Simulation summary

Calculations on adsorbed atomic N on an W-terminated, otherwise clean WC(0001) slab (adsorbate surface density 1.14 × 10¹⁸ m⁻²) with vdW-DF2 yield a shortest bond from adsorbate N to surface W of 2.04 Å.